First-principles data

compound  space group  system  theory  remark  result  observed
BaSr2NiS2O2  P1  -  PBEsol  -  calculated bandgap energy 0.24 eV  -
Tl₂HSeBr  P2₁/m, monoclinic  ε_biax = -1.2% in the (001) plane  r2SCAN  without LO-TO splitting  highest-frequency Γ mode without LO–TO splitting 2343 cm-1  -
In₂AlAs₂Sb  I4̄m2, tetragonal  -  PET-MAD-S 1.6 (machine-learned potential)  -  G_Hill 27.57 GPa; E_VRH 71.13 GPa; elastic constant C11 97.65 GPa; elastic constant C12 28.34 GPa; elastic constant C13 43.71 GPa; elastic constant C33 80.80 GPa  -
BaRhAs2  R-3m  -  SevenNet-0 (machine-learned potential)  doubtful: it relaxed to a cell whose proportions differ from the given one's by over 8%  lowest zone-centre optic mode frequency (negative when imaginary) 56.24 cm-1  -
CaCu₃  R3̄m, rhombohedral  -  r2SCAN  -  crystallographic density Dx 5.308 g/cm³; nearest-neighbor distance averaged over all atoms 2.519 Å; a-axis lattice constant 4.120 Å; lattice parameter c 14.73 Å; mean distance d_avg of the 14 nearest atoms from the Ca site 3.222 Å  -
Mo₂NiRh  Pmm2, orthorhombic  -  PET-OMat-S (machine-learned potential)  without LO-TO splitting  highest-frequency Γ mode without LO–TO splitting 231 cm-1  -
PtS  P42/mmc  +0.75% shear strain between [001] and [100]  revM11  -  calculated minimum direct energy gap 7.082 eV  unstrained PtS (tetragonal, B17, P42/mmc): optical gap = 0.8 eV (polycrystal)
BeHgZnTe₃  Imm2, orthorhombic  -  HSE06  -  volume per atom 28.6 Å3/atom  -